| Formula | Space group | System | Theory | Remark | ab-plane electron-phonon resistivity at 300 K [uOhm cm] | ρph(300 K) along c [uOhm cm] | EPC constant λ | Electronic mean free path at T = 300 K [nm] |
|---|---|---|---|---|---|---|---|---|
| ZnCu₆Pt | P4/mmm, tetragonal | - | r²SCAN | - | 5.186 | 4.415 | 0.162 | 23.60 |
| Mo₅Ti₂Ta | I4/mmm, tetragonal | - | r²SCAN | - | 12.77 | 12.30 | 0.696 | 5.248 |
| PtNb₂ | I4/mcm, tetragonal | lattice parameters set to Nb₂Co values | GGA-PBEsol | - | 51.05 | 53.09 | 0.826 | 2.038 |
| GaCuCaSr | R3m, rhombohedral | - | r²SCAN | - | 29.23 | 36.20 | 0.358 | 6.583 |
| CdZnPt₂Sr | I4̄m2, tetragonal | - | r²SCAN | - | 16.92 | 9.839 | 0.301 | 12.23 |
| CuIr | R3̄m, rhombohedral | - | r²SCAN | doubtful | 12.69 | 13.81 | 0.490 | 4.697 |
| MoV₂ | P3̄m1, trigonal | - | r²SCAN | - | 16.73 | 19.54 | 0.569 | 4.232 |
| platinum monoboride | P3̄m1, trigonal | - | GGA-PBEsol | - | 9.715 | 26.02 | 0.103 | 32.09 |
| SnNi₂Sb | P6̄m2, hexagonal | ε_biax = +2.4% in the (0001) plane, all other strains zero | GGA-PBEsol | - | 6.701 | 17.15 | 0.266 | 12.45 |
| LaNiZnGe2 | I-4m2 | - | r²SCAN | - | 24.57 | 32.27 | 0.343 | 8.244 |
| Mo3TiC2Sn2 | P3m1 | on the lattice of Nb3TiC2Sn2 | r²SCAN | - | 39.77 | 119.6 | 0.802 | 3.108 |
| V₅Ta | P3̄m1, trigonal | - | r²SCAN | doubtful | 47.91 | 40.31 | 1.567 | 1.309 |